Simulation summary

1. SnSb2Te4 in R-3m, neutral Sb vacancy, Sb-rich: r²SCAN+rVV10 formation energy of the unrelaxed defect 0.90 eV
2. tetradymite-type Bi2Te2Se in R-3m, Se vacancy: r²SCAN+rVV10 with HSE06 band edges (remark: further charges may be stable) (+2/0) transition level above the valence band 0.61 eV, (+2/0) transition level below the conduction band 0.10 eV
3. titanite-type AlCaFO4Si, B(Si): hybrid DFT (HSE06) (0/−1) acceptor level above the valence band 1.55 eV, (0/−1) acceptor level below the conduction band 5.72 eV
4. Ag3Ge3P6Sn2 in #217, Se(P), in the growth that favours it most: r²SCAN with HSE06 band edges (remark: further charges may be stable) formation energy with the Fermi level at midgap 1.24 eV
5. ordered Mg0.5Hg0.5SiP2 in #82, Co(Mg): r²SCAN with HSE06 band edges N_unpaired (q = +1) 2, N_unpaired (q = 0) 3, N_unpaired (q = -1) 2
6. Zr3O in P6322, (11-21) surface, ending in O over 3 Zr: DFT (r2SCAN) work function Φ 3.6 eV
7. BaScPd2Ga2 in P-3m1, (10-11) surface, ending in Sc over Pd: DFT (r2SCAN) work function Φ 2.9 eV
8. Ba4InN in Cmcm: r²SCAN+rVV10 energy per unit area required to peel a layer from the bulk 32.5 meV/Å², exfoliation energy E_exf 118 meV/atom, exfoliation energy from a more stable stacking 35.4 meV/Å², monolayer DOS at EF 0.68 per eV per atom, work function W of the 2D sheet 2.31 eV
9. lead zirconium titanium oxide (Pb3ZrTi2O9) in #25, Mn(Zr), in the growth that favours it most: r²SCAN with HSE06 band edges (remark: further charges may be stable) formation energy with the Fermi level at midgap 0.27 eV
10. m-O2Zr, C(O)–C(O): DFT (r2SCAN) (remark: a level of C_O–C_O may be missing) relative energy of the most stable configuration found at 3.66 Å separation (q = -4, closest pair set to zero) -0.18 eV, relative energy of the most stable configuration found at 3.88 Å separation (q = -4, closest pair set to zero) -0.23 eV
11. Cl12Cs4SbTl in #141, (101) surface plane, top layer Cl (out of TlCl4), then a half-occupied layer of Cl, SbCl2 (out of SbCl3) and Cl, from the bulk band edges: hybrid DFT (HSE06) ionization potential 7.5 eV
12. Na2ZnCl4 in Pnma, (010) surface, ending in half a plane of Na over Cl, from the bulk band edges: hybrid DFT (HSE06) E_vac − E_CBM 1.8 eV